DFT results

1. Mo5Sb4 [I4/m]: MACE-MPA-0 (machine-learned potential) elastic stiffness c44 74.26 GPa, νH 0.300, longitudinal wave speed cL in a polycrystal 4.421 km/s, S-wave velocity of the polycrystalline material 2.363 km/s, Debye characteristic temperature from elastic data 292.9 K
2. CuIn3As2S2 [P-4m2]: PET-MAD-S 1.6 (machine-learned potential) elastic stiffness c44 37.15 GPa, νH 0.305, longitudinal wave speed cL in a polycrystal 4.282 km/s, S-wave velocity of the polycrystalline material 2.268 km/s, Debye characteristic temperature from elastic data 259.3 K
3. MnAl2GeO6 [R3], on the lattice of MnAl2SnO6: MACE-MPA-0 (machine-learned potential) elastic stiffness c44 57.14 GPa, νH 0.292, longitudinal wave speed cL in a polycrystal 7.473 km/s, S-wave velocity of the polycrystalline material 4.047 km/s, Debye characteristic temperature from elastic data 614.4 K
4. CaAlBSnO6 [R3]: PET-OMat-S (machine-learned potential) elastic stiffness c44 34.26 GPa, νH 0.359, longitudinal wave speed cL in a polycrystal 5.864 km/s, S-wave velocity of the polycrystalline material 2.750 km/s, Debye characteristic temperature from elastic data 399.1 K
5. Ti3In [P4/mmm]: hybrid DFT (HSE06) (remark: doubtful: the cell is unstable against strain in DFT) elastic stiffness c44 114.2 GPa, νH 0.293, longitudinal wave speed cL in a polycrystal 5.736 km/s, S-wave velocity of the polycrystalline material 3.102 km/s, Debye characteristic temperature from elastic data 393.1 K
6. SbSeI [P6_3mc]: MACE-MPA-0+D3(BJ) (machine-learned potential) elastic stiffness c44 8.19 GPa, νH 0.299
7. Ti5Nb [P6/mmm]: MACE-MPA-0 (machine-learned potential) elastic stiffness c44 17.83 GPa, νH 0.399, longitudinal wave speed cL in a polycrystal 5.880 km/s, S-wave velocity of the polycrystalline material 2.410 km/s, Debye characteristic temperature from elastic data 314.1 K
8. Ta2Al3Ti2 [R-3m]: EAM (force field) elastic stiffness c44 22.73 GPa, νH 0.382, longitudinal wave speed cL in a polycrystal 4.572 km/s, S-wave velocity of the polycrystalline material 2.000 km/s, Debye characteristic temperature from elastic data 255.7 K